formula; space group; system; method; avg. NN distance r_NN [angstrom]; slab thickness between the outermost nuclei [angstrom]; minimum atomic pair distance r_min [angstrom]
ordered Hf₀.₅Zr₀.₅C; R-3m; (10-10) face, 5.7-Å-thick slab; GGA-PBE; 2.141; 4.389; 2.127